Computed values

According to r²SCAN+rVV10//rev-vdW-DF2, SiClN(C(CH3)(NCH3))(CH3) adsorbed on Si-terminated NiSi2(111) (remark: the same calculation in rev-vdW-DF2 missed its lab check) has a ΔE_form against gas-phase CH₄, NH₃, SiH₄, HCl and H₂ of 2.42 eV.

At the optB88-vdW//rev-vdW-DF2 level, Rh(211) with adsorbed BOC(CF₃)(CHC(CF₃)(O)) (remark: the same calculation in rev-vdW-DF2 missed its lab check) shows a ΔE_form against gas-phase BH₃, H₂O, CH₄, HF and H₂ of 5.17 eV.